HSE06 ΔSCF on r²SCAN+rVV10 geometries gives a surface Zr atom (bonded to 6 O, and to Cl of the adsorbate; 1.3 Å below the adsorbate-free surface's top heavy atom; one of 4 alike) beside reacted SiCl4 (split into Cl3Si (on O and Zr) and Cl (on Zr)) on clean monoclinic ZrO2(-111) surface (coverage 0.75 per nm²) (remark: its lab check passed, but had no case like this; its calibration, in a metal, may not carry over; other products may be lower; less sure for a transition metal in a compound) a Zr 3d5/2 core-electron binding energy (CEBE) from the adsorbate-free substrate's vacuum level on a scale anchored to one measured line of 186.83 eV.